compound & case & theory & remark & mean length of the Zn atom's bonds to the host (in the second atomic layer (a fourfold site)) [Å] & mean length of the Zn atom's bonds to the host (in the second atomic layer (a threefold site)) [Å] & mean length of the Zn atom's bonds to the host (in the fourth atomic layer) [Å] & d$_{avg}$ of the Zn–host bonds with Zn in atomic layer 6 [Å] \\
\hline
GaAs(001)-β2(2×4), clean & neutral Zn atom on Ga's site, slab model with a 2.55 nm² lateral cell & r²SCAN+rVV10 & a carrier lies partly on the slab's underside & 2.49 & 2.39 & 2.48 & 2.45 \\